DFT results

NpSi(001) (Cmcm), Si-terminated, with 2 Np beneath by r²SCAN -> atom-projected moment m of the Np atoms closest to the surface 3.77 Bohr magnetons
monoclinic Li3TiF6(310), Li-terminated, with Li2F3, 3 F, Li and LiF2 beneath by r2SCAN+U -> atom-projected moment m of the Ti atoms closest to the surface 0.69 Bohr magnetons
V6Ni16Si7(100) (Fm-3m), terminated by a half-occupied layer of Si, with V beneath by r²SCAN -> atom-projected moment m of the V atoms closest to the surface 1.08 Bohr magnetons
CoPt(100) (Pmma), CoPt-terminated, with CoPt beneath by r²SCAN -> atom-projected moment m of the Co atoms closest to the surface 2.23 Bohr magnetons, atom-projected moment m of the Pt atoms closest to the surface 0.39 Bohr magnetons
NaNd2IrO6(11-3) (P2_1/c), O-terminated, with 2 O beneath by r²SCAN (remark: 4f moments left out) -> atom-projected moment m of the Ir atoms closest to the surface 0.89 Bohr magnetons
Co2AlB2(110) (Cmmm), Co-terminated, with B beneath by r²SCAN -> atom-projected moment m of the Co atoms closest to the surface 0.87 Bohr magnetons
C10H12Co2N2O10 (P21/c), (010) surface, ending in half a plane of H over half a plane of CN, half a plane of CH, half a plane of CH, H, half a plane of CN, H, C, O, O, half a plane of H and C by r2SCAN+rVV10 -> atom-projected moment m of the Co atoms closest to the surface 2.55 Bohr magnetons
TbNi4Au(100) (F-43m), terminated by a half-occupied layer of Au, with 2 Ni beneath by r²SCAN (remark: 4f moments left out) -> atom-projected moment m of the Ni atoms closest to the surface 0.52 Bohr magnetons
MnCu3(112) (I4/mmm), MnCu3-terminated, with MnCu3 beneath by r²SCAN -> atom-projected moment m of the Mn atoms closest to the surface 4.09 Bohr magnetons
NaCuZr2F11(001) (P-1), terminated by a half-occupied layer of Na, with F beneath by r²SCAN -> atom-projected moment m of the Cu atoms closest to the surface 0.80 Bohr magnetons
CuMg2V2O8(101) (P2_1/c), terminated by O (out of CuO2), with MgO, a half-occupied layer of O, V, O, CuO (out of CuO2), O, V, MgO and 2 O beneath by r²SCAN -> atom-projected moment m of the Cu atoms closest to the surface 0.63 Bohr magnetons
VP2O7(100) (P2_1), O-terminated, with O beneath by r2SCAN+U -> atom-projected moment m of the V atoms closest to the surface 0.74 Bohr magnetons
InGaVF6 (P312), (11-20) surface, ending in F over F, F and InGaV by r2SCAN+U -> atom-projected moment m of the V atoms closest to the surface 2.19 Bohr magnetons
CaV3O7 (Pnma), (110) surface, ending in O over V by r2SCAN+U -> atom-projected moment m of the V atoms closest to the surface 1.20 Bohr magnetons
K2CuP4O12(010) (Cc), terminated by 2 O, with 2 P beneath by r²SCAN -> atom-projected moment m of the Cu atoms closest to the surface 0.65 Bohr magnetons
Ag2Co3(P2O7)2 (P-1), (001) surface, ending in O over Ag by r2SCAN+U -> atom-projected moment m of the Co atoms closest to the surface 2.67 Bohr magnetons